We ran DFT (LDA) on the (110) surface plane of AlBAs2 [C2/m, monoclinic] (7.0 Å film) and found that its electronic density of states near the Fermi level (within about 0.2 eV) is 0.199 states/eV per atom.